DFT results

Task: estimate the GGA-PBEsol result for Co2Cu3Al3 [Pmmm].
Answer: net magnetic moment μ 0.08 μ_B/atom